First-principles data

Formula; Case; Functional; Remark; Lattice thermal conductivity perpendicular to the c axis at room temperature [W/m·K]; Lattice contribution to the thermal conductivity in the c direction at room temperature [W/m·K]
4H-silicon carbide; substitutional Gd on the Si site, 4H, Si(k) site, q = -1, defect concentration 1×10²⁰ cm⁻³, free-carrier scattering neglected; PBEsol (partly with r²SCAN force constants) + T-matrix and Boltzmann transport; "the same calculation in r2SCAN missed its lab check on dopants that give free carriers; the defect's scattering is probably a little low; from a small supercell, whose images affect the defect strongly"; 130; 115